| Crystal | Space group | Theory | Result |
|---|---|---|---|
| Cs3CoF6 | I4/m, no. 87 | r²SCAN+U | density 4.57 g/cm³; energy above competing phases -12 meV/atom |
| LaI2 | F-43m, no. 216 | r²SCAN+rVV10 | density 5.29 g/cm³; cohesive energy 3.98 eV/atom; states at Fermi level 0.374 per eV per atom |